We ran RPBE//rev-vdW-DF2 on SiH3Cl* dissociation to SiH3* and Cl* on the Co/Si-terminated CoSi(100) surface with 13.7 preadsorbed Si atoms per nm² (in-plane cell area 1.17 nm²) and found that its transition-state energy relative to the separately adsorbed products is 2.11 eV and its ETS relative to the gas-phase reactant is 0.94 eV.

We ran RPBE//rev-vdW-DF2 on the reaction Si3H8* → SiH3SiHSiH3* + H* on Si-terminated tetragonal MoSi2(112) precovered with 2.4 (CH3)3CN per nm² (1.65 nm² cell) (remark: the layer rearranges into a higher form than its reference, and a lower one may exist; the barrier may be too low, as DFT didn't follow the whole path) and found that its transition-state energy relative to the separately adsorbed products is 1.14 eV.

We ran RPBE//rev-vdW-DF2 on the SiHCl2–H bond-breaking step SiH2Cl2* → SiHCl2* + H* on Si-terminated t-WSi2(112) with 4.8 CH3 nm⁻² preadsorbed (in-plane cell area 1.24 nm²) (remark: the surface itself rearranges; the layer rearranges into a higher form than its reference, and a lower one may exist; the saddle is mainly another motion than the bond's breaking) and found that its transition-state energy relative to the separately adsorbed products is 1.00 eV.